Calculated properties

Task: estimate the transition-state theory on rev-vdW-DF2//r2SCAN+rVV10 (no better than guessing on published processes) result for the initial uptake of dichlorobis(cyclopentadienyl)hafnium with no inhibitor on native copper oxide, modeled as Cu2O(100) with 5.6 bridging OH groups per nm², versus amorphous SiO2 with 4.1 OH groups per nm² (precursor gas at 10 Pa) (remark: this method missed its lab check on sticking probabilities; first steps on ideal surfaces, not a film's selectivity; one patch of a glass that a learned potential made; the limits are for a further step that takes 1 s or no time; the reference surface relaxed to a lower form; the slab has a lower form; this approach missed its lab check on selectivity; uptake on SiO2 may be too low).
Answer: lower bound on log₁₀(r_Cu,ox/r_SiO2) for oxidized Cu at 150 °C 2.3, lower bound on log₁₀(r_Cu,ox/r_SiO2) for oxidized Cu at 250 °C 2.1, lower bound on log₁₀(r_Cu,ox/r_SiO2) for oxidized Cu at 350 °C 2.0, upper limit of the common logarithm of the ratio of the uptake rate on oxidized copper to that on SiO2 at 150 °C 3.8, upper limit of the common logarithm of the ratio of the uptake rate on oxidized copper to that on SiO2 at 250 °C 4.1 and upper limit of the common logarithm of the ratio of the uptake rate on oxidized copper to that on SiO2 at 350 °C 3.8